Computed values

SevenNet-l3i5 (machine-learned potential) gives the tin germanide SnGe3 (P3m1) a formation energy from the elements of 0.03 eV/atom.
PBE gives L12 Pt3Mn (Pm-3m) an electronic DOS in a window of about ±0.2 eV centered on the Fermi energy of 0.825 states/eV per atom, a mean Fermi velocity ⟨vF⟩ of 4.021 10⁵ m/s, a near-EF spin polarization of 28.82 % and a max. atomic spin moment ms of 3.619 Bohr magnetons. Measurements on Pt3Mn (Pm-3m) find an ordered moment of 3.6 μB (for Mn).
PBEsol predicts that the K-Au-Bi compound K3Au3Bi2 (P-6m2) has an electronic DOS in a window of about ±0.2 eV centered on the Fermi energy of 0.317 states/eV per atom.
PBE gives the hafnium tin oxide HfSn3O8 (C2/m) a lowest q = 0 optical phonon frequency ν_opt (minus sign if imaginary) of 91.60 1/cm.
rev-vdW-DF2 predicts that the tungsten molybdenum oxide WMoO4 (P-3m1) has a harmonic mean of the directional hole effective masses of 0.516 m₀.
PBE predicts that Mo2SeTe3 (P3m1) (+1.5% biaxial strain in the (0001) plane) has a harmonic mean of the directional hole effective masses of 1.089 m₀.
WC gives SnGe2N4 (P2_1/m) a calculated minimum direct band gap of 1.148 eV.
PBEsol gives the scandium gallium aluminum oxide Sc2GaAlO6 (Cm) an average first-shell bond length around the Sc site of 2.115 angstrom.
r2SCAN gives AlNbO4 (aluminum niobate) (Pbcn) (-1.2% biaxial strain in the (001) plane) a calculated band gap of 3.21 eV.
PBEsol gives the gallium aluminum antimonide GaAlSb2 (Cm) (+1.2% uniaxial strain along [100]) an a-axis length of 14.57 angstrom, a unit-cell parameter b of 4.338 angstrom, a c-axis lattice parameter of 15.00 angstrom, a crystallographic density Dx of 4.846 g/cc, an average distance from each atom to its closest neighbor of 2.658 angstrom and a shortest center-to-vertex distance in the Ga coordination polyhedron of 2.652 angstrom.
PBE predicts that the titanium palladium nickel germanide TiPdNi2Ge4 (Pm) has a formation energy from the elements of -0.23 eV/atom.
PBEsol gives the Y-Mn-Ga compound YMnGa (P4/nmm) a volume per atom of 18.9 Å³ per atom.